DFT results

r2SCAN meta-GGA predicts that In1 Mg2 N1 (P63/mmc, no. 194) has a volume of 17.0 Å³/atom. HSE06 hybrid DFT gives O4 Tm1 Y1 (Cm, no. 8) (remark: 4f levels left out) a calculated energy band gap of 5.89 eV. r2SCAN+rVV10 predicts that K2 Pb1 Te2 (P21/c, no. 14) has an incompressibility of 18 GPa. r2SCAN+rVV10 gives Cu15 La16 Mg1 Sb32 (I-42m, no. 121) a magnetic moment per atom of 0.00 μ_B/atom. derived from HSE06, and from the study of doping limits (r2SCAN+rVV10, against HSE06's band edges) gives orthorhombic antimony triselenide (Pnma, no. 62) a width of the Fermi-level window between the doping limits of 0.98 eV. r2SCAN+U predicts that Bi1 O11 Sr2 V3 (P-1, no. 2) has a mass per unit volume of 4.82 g cm⁻³ and a signed distance to the hull of all other phases (positive above) of -2 meV atom⁻¹. r2SCAN meta-GGA predicts that La1 S3 Sb1 (P212121, no. 19) has a mass per unit volume of 4.82 g cm⁻³, a signed distance to the hull of all other phases (positive above) of 24 meV atom⁻¹ and a cohesive energy (E_coh) of 4.46 eV per atom. r2SCAN meta-GGA predicts that Cu1 S3 Tb4 (R-3m, no. 166) has a formation energy from the elements of -1.76 eV per atom. r2SCAN, against HSE06's band edges predicts that interstitial Na in Ge3SiO8 (P3221) has a donor level below the CBM of 0.81 eV and an ionization energy of the deepest defect level, measured from the nearer band edge of 0.81 eV. DFT (PBEsol) predicts that Ga1 Sc3 (P63/mmc, no. 194) (remark: the magnetic order is undecided) has a magnetic moment per atom of 0.25 μ_B/atom. r2SCAN+rVV10 with independent particles and HSE06's gap, at long wavelengths gives Al1 La1 S3 (Pnma, no. 62) (gap: HSE06, wavelength: 589, thickness: 500) a long-wavelength refractive index (IPA) of 2.67 and a static birefringence Δn (IPA) of 0.030. r2SCAN+rVV10 predicts that Ag2CdAlTe4 (I-42m) (no spin) has a mass per unit volume of 5.73 g cm⁻³, a cohesive energy (E_coh) of 2.95 eV per atom and a density of states at the Fermi level of 0.561 per eV per atom.